According to MS1, Sr substituting for In in zinc-blende InSb [F-43m] (1 in 16) (remark: doubtful) has a net spin magnetisation per cell of 0.498 μB and a highest spin moment of any atom of 0.024 μB.
At the r2SCAN meta-GGA level, a neutral In-on-As antisite (site 3 of 3) in InGaAsSb [Pmm2] (24-atom cell) (remark: doubtful) shows a net spin magnetisation per cell of 0.296 μB and a highest spin moment of any atom of 0.037 μB.
At the DFT (PBEsol) level, Fe substituting for Mn (8-fold site) in Ti2WMn3 [P4/mmm] (16.7% Fe) shows a net spin magnetisation per cell of 0.000 μB and a highest spin moment of any atom of 0.000 μB.
According to DFT (PBEsol), Ir substituting for Zn in wurtzite ZnS [P63mc] (1 in 18) has a net spin magnetisation per cell of 3 μB and a highest spin moment of any atom of 1.322 μB.
According to GAM, the Al_Ni defect in trirutile Ta2NiO6 (1 out of 4) has a net spin magnetisation per cell of 5 μB and a highest spin moment of any atom of 1.403 μB.
At the DFT (PBEsol) level, the v_Cd^{0} defect (site 3 of 3) in Zn2Cd3MgO6 [Pm, #6] (supercell size: 24 atoms) shows a net spin magnetisation per cell of 1.961 μB and a highest spin moment of any atom of 0.419 μB.
At the r2SCAN meta-GGA level, a neutral Sc interstitial in Cs2RbScAt6 [Fm-3m] (30-atom cell) (remark: doubtful: two programs disagree under PBEsol) shows a net spin magnetisation per cell of 0.002 μB.
According to MS-PBEl, the Hf_Y defect (8-fold site) in Y3SbO7 [Cmcm, #63] (1 out of 12) (remark: doubtful) has a net spin magnetisation per cell of 0.000 μB and a highest spin moment of any atom of 0.000 μB.
At the HSE06 hybrid DFT level, Zn substituting for Ga (site 2 of 2) in Sc3Ga2Al3N8 [P3m1] (1 in 6) (remark: doubtful: the k-mesh, or the interpolation on it, may be too coarse) shows a net spin magnetisation per cell of 1 μB.
According to N12, the K_Ba defect in Ba4NaB3N6 [Im-3m, #229] (1 out of 16) (remark: doubtful: the moment doesn't fit the electron count, so bands are partly filled on this k-mesh) has a net spin magnetisation per cell of 0.580 μB and a highest spin moment of any atom of 0.020 μB.
According to HSE06 hybrid DFT, the v_Eu^{0} defect in Hf2Eu2O7 [Fd-3m, #227] (supercell size: 44 atoms) has a net spin magnetisation per cell of 39 μB and a highest spin moment of any atom of 5.971 μB.
At the DFT (PBEsol) level, the N_O defect (site 2 of 3) in PbHfSr2O6 [P21/c, #14] (1 out of 24) shows a net spin magnetisation per cell of 1 μB and a highest spin moment of any atom of 0.667 μB.
At the AK13 level, Re substituting for W in WAlO4 [C2/m] (1 in 6) shows a net spin magnetisation per cell of 1 μB and a highest spin moment of any atom of 0.824 μB.
According to DFT-LDA, the Hg_In defect in GaInP2 [R-3m, #166] (1 out of 8) (remark: doubtful: the moment doesn't fit the electron count, so bands are partly filled on this k-mesh) has a net spin magnetisation per cell of 0.553 μB and a highest spin moment of any atom of 0.043 μB.
According to r2SCAN meta-GGA, the Pt_Ta defect in M-type TaGdO4 [C2/c, #15] (1 out of 4) has a net spin magnetisation per cell of 29 μB and a highest spin moment of any atom of 6.937 μB.
At the PBEsol+U level, the Re_Cu defect in stannite ZnCu2SiTe4 (1 out of 10) (remark: doubtful: the moment doesn't fit the electron count, so bands are partly filled on this k-mesh) shows a net spin magnetisation per cell of 1.498 μB and a highest spin moment of any atom of 0.737 μB.
At the rVV10 level, N substituting for S (site 2 of 3) in Zr2TiS6 [P-3m1] (1 in 24) (remark: doubtful) shows a net spin magnetisation per cell of 0.316 μB and a highest spin moment of any atom of 0.044 μB.
At the vdW-DF-cx level, S substituting for Cl (site 1 of 2) in Rb4HCl3 [Cmmm] (1 in 12) shows a net spin magnetisation per cell of 1 μB and a highest spin moment of any atom of 0.688 μB.
According to r2SCAN+D3(BJ), the Sb_Te defect (next to 2 Cd and 2 Mg) in CdMg3Te4 [P-4m2, #115] (1 out of 16) (remark: doubtful) has a net spin magnetisation per cell of 0.333 μB and a highest spin moment of any atom of 0.108 μB.
According to HSE03, the Ta_V defect in VNb2O6 [P42/mnm, #136] (1 out of 4) (remark: not the ground state) has a net spin magnetisation per cell of 8 μB and a highest spin moment of any atom of 1.922 μB.
At the r2SCAN+D3(BJ)-ATM level, As substituting for Se (site 1 of 2) in Ga2SeS [Pmn21] (1 in 8) (remark: doubtful) shows a net spin magnetisation per cell of 0.222 μB and a highest spin moment of any atom of 0.044 μB.
According to PBEsol+D3, the Sb_Cd defect in wurtzite-stannite CdCu2SiS4 (1 out of 4) has a net spin magnetisation per cell of 1 μB and a highest spin moment of any atom of 0.455 μB.
At the SOGGA level, the v_Cd^{0} defect in CdK6Te4 [P63mc, #186] (supercell size: 44 atoms) shows a net spin magnetisation per cell of 2 μB and a highest spin moment of any atom of 0.262 μB.
At the r2SCAN meta-GGA level, a neutral Hg vacancy in HgPbO3 [R-3] (40-atom cell) shows a net spin magnetisation per cell of 2.074 μB and a highest spin moment of any atom of 0.173 μB.